Computed values

When carbon at a Σ3 (110) twist grain boundary in body-centered cubic molybdenum (interstitial, 4.75 solute atoms per nm²) is calculated with DFT-r2SCAN, the nearest-neighbour C–Mo spacing (minimum) is 2.07 Å, the C solute Bader net charge is -1.48 e and the segregation-induced normal expansion of the grain boundary, relative to the undecorated boundary is 0.22 Å.